## ordered Hf0.5Zr0.5O2 (space group Pc, monoclinic), pair made of substitutional C on the O site and substitutional Sc on the Hf site, polar orthorhombic phase, Hf and Zr in alternate (001) planes, charge +2, at a 3-fold site of O, C1 symmetry, local vibrational mode: the highest of 2, mainly a stretch of O-C
RPBE at r2SCAN's lattice results
remark: its lab check passed, but had no case like this
harmonic vibrational frequency: 1119 cm⁻¹

## Na interstitial in a-GeSe, q = +1, midgap Fermi level, mean over the most stable site in each supercell
DD-PBE0 on r2SCAN geometries results
remark: not checked against measurements; a learned potential made the glass
solution energy referenced to the isolated Na atom: -2.64 eV

## an N vacancy near the interface of pseudomorphic Al0.5Ga0.5N on GaN(0001), 1.6 Å into the GaN from interface 1, the Ga face, (0001), of GaN against Al0.5Ga0.5N, at a site bonded to 4 Ga
TASK results
remark: one site in one model; the same calculation in HSE06 missed its lab check
effective correlation energy U_eff at charge state +2: -0.15 eV
effective correlation energy U_eff at charge state +1: 2.83 eV
effective correlation energy U_eff at charge state 0: 0.04 eV

## a Si vacancy near the interface of Al2O3 on Si(001), 3.0 Å into the Si from interface 2, the lower (001) face of Si against Al2O3, at a site bonded to 4 Si, Fermi level at the VBM of Si, against Si
hybrid DFT (HSE06) results
remark: one site in one model; a nearby site is lower; a lower state of another sort isn't counted; not checked against measurements
E_f (q = +1): 4.28 eV

## amorphous multicomponent oxide with In, Ga and Zn cations in a mole ratio of 1:3:2, O atom (neighbours Ga at 1.82 Å (which has 4 O), Zn at 1.91 Å (4 O), Zn at 1.94 Å (4 O); 2.64 Å from the defect) at interstitial H (charge -1; as H on metal; nearest metals Zn at 1.6 Å, Ga at 1.9 Å, Ga at 2.7 Å, Zn at 2.7 Å and Zn at 3.6 Å)
LAK on r2SCAN geometries results
remark: such values missed their lab check; a learned potential made the glass; usually not the lowest form at this charge
¹⁷O quadrupolar coupling constant C_Q: 4.77 MHz
quadrupolar asymmetry: 0.82

## ZnF2(110) surface with one added formula unit of ZnF2, ligand transfer F* + Sn(acac)2 → acac* + SnF(acac), which hands acac to the added Zn atom (originally bonded to 5 F), lateral cell area of 1.65 nm²
RPBE//r2SCAN+rVV10 results
remark: not checked against measurements
net reaction energy including product desorption, relative to the separated reactants: -0.78 eV
energy of reaction from the isolated reactants to the adsorbed products, without desorption: -0.34 eV
desorption energy (E_des) of the gas-phase product: -0.44 eV

## Al,Cl-codoped monoclinic ZrO2 (P21/c) with Al on 3.12% of cation sites and Cl on 1.56% of anion sites, 0 GPa, Zr31AlO63Cl quasirandom supercell, single configuration
HSE06 on r2SCAN+rVV10 geometries results
remark: not checked against measurements
calculated band gap Eg (counting any defect levels): 5.19 eV

## layered hexagonal (held flat) AlN with Zn on 16.7% of the cation sites and Si on 16.7% of the cation sites, clamped to the wurtzite phase's (0001) plane at -3% biaxial strain, one quasi-random Al32Zn8Si8N48 cell
r2SCAN+rVV10 results
cell volume divided by the number of cation sites: 20.03 Å^3
c/a: 1.705
mean in-plane stress (tensile positive): -35.7 GPa